Task: estimate the ab initio molecular dynamics (r2SCAN+rVV10, at a learned potential's melting point) result for Al5Nd3Ni2 in P4/mbm.
Answer: volume of the solid at the calculated melting point from ab initio molecular dynamics 20.85 Å^3/atom